First-principles data

At the r²SCAN level, Cu2MgLa2 (No. 127) shows a ρλ figure of merit along the worst transport axis of 16.9 ×10⁻¹⁶ Ω m².

According to r²SCAN, Zn3Cu2Ba (No. 191) has a ρλ figure of merit along the worst transport axis of 15.0 ×10⁻¹⁶ Ω m².

At the r2SCAN+rVV10 level, Sr2MgIr (R3m) shows a ρλ figure of merit along the worst transport axis of 21.7 ×10⁻¹⁶ Ω m².

At the r2SCAN+rVV10 level, tin sesquiselenide (No. 167) shows a ρλ figure of merit along the worst transport axis of 36.0 ×10⁻¹⁶ Ω m².

According to r²SCAN, PtPd2Sr2 (No. 71) has a ρλ figure of merit along the worst transport axis of 52.6 ×10⁻¹⁶ Ω m².

According to r²SCAN, Zr5Mg3 (No. 25) has a ρλ figure of merit along the worst transport axis of 69.7 ×10⁻¹⁶ Ω m².

According to r²SCAN, Zn4AuNi5 (No. 123) has a ρλ figure of merit along the worst transport axis of 13.8 ×10⁻¹⁶ Ω m².

At the r²SCAN level, ZnPd5Mg2 (No. 55) shows a ρλ figure of merit along the worst transport axis of 22.9 ×10⁻¹⁶ Ω m².